zinc-blende tin carbide (space group F$\bar{4}$3m) by GW (G₀W₀@PBE) → theoretical smallest direct gap 1.302 eV
TaWSSe$_{3}$ (space group P3m1) by PBE → density of states within about 0.2 eV of the Fermi level 0.436 states/eV per atom
Co$_{6}$MnO$_{8}$ (space group R$\bar{3}$m) by PBEsol → net moment 0.19 μB per atom
ordered Sn$_{0.5}$GeSi$_{1.5}$N$_{4}$ (space group Pm), biaxially strained by +1.2% in the (010) plane by r2SCAN → static permittivity 9.5